4H-SiC, Sc–O complex (Sc_Si–O_i), 4H polytype, charge 0, spin 1/2, on the quasi-cubic site of Si, about Cs symmetry, nucleus: Si with 4 C at 1.84 to 1.93 Å, 4.8 Å from the atom with the most spin / HSE06 / net spin on the atom (in its Voronoi cell) 0.007 electrons / net s spin on the atom (in its PAW sphere) 0.001 electrons / net p spin on the atom (in its PAW sphere) 0.004 electrons / net d spin on the atom (in its PAW sphere) 0.002 electrons
o-HfO2 (space group Pca21), Mg–Ti complex (MgHf–TiHf), charge -1, spin 1/2, about C1 symmetry, nucleus: Hf with 7 O at 2.03 to 2.27 Å, 2.24 Å from the atom with the most spin / HSE06 (remark: this charge is never the stable one; the electron may be partly the host's own) / net spin on the atom (in its Voronoi cell) -0.012 electrons / net p spin on the atom (in its PAW sphere) -0.001 electrons / net d spin on the atom (in its PAW sphere) -0.011 electrons